Computed values

[SevenNet-0 (machine-learned potential)] Cr3GaC2 (space group P6_3/mmc), antimony dopant on a chromium site (6-fold site), 1 in 24: substitution energy = 5.0 eV
[r2SCAN meta-GGA] BaMg2AgGa (space group I4mm), strontium dopant on a barium site, 1 in 5: density of states within about 0.4 eV of the Fermi level = 0.602 states/eV per atom
[DFT (PBEsol)] BaCuGa2(110) surface (space group Cmcm), 7.8 Å film: calculated band gap = 0.0 eV
[SCAN] InGaAl2B2P6 (space group P1) (remark: doubtful: it includes the strain energy of another functional's geometry): energy of mixing from InAlBP3 and GaAlBP3 in the Cm structure = 6.524 meV/atom
[DD-RSH-CAM] ScAlO3 perovskite, carbon dopant on an oxygen site (site 1 of 2), 4.17% C: calculated widest gap near the Fermi level = 3.511 eV, calculated gap between filled and empty levels = 3.511 eV, net spin moment of the cell = 2 μB, largest spin moment on one atom = 1.083 μB
[r2SCAN meta-GGA] fcc Cu, substitutional vanadium dopant, 12.5% V: lattice constant a = 3.636 Å, mean distance from the doped site to its 12 nearest neighbours = 2.571 Å, change in volume per atom = 5.160 %
[DFT-LDA] NiCu4Al5(101) surface (space group P4/mmm), 8.7 Å film (remark: doubtful): density of states within about 0.2 eV of the Fermi level = 0.282 states/eV per atom
[DFT (PBEsol)] Nb5Pd2 (space group I4/mmm) (remark: without LO-TO splitting): highest zone-center phonon frequency = 243 cm-1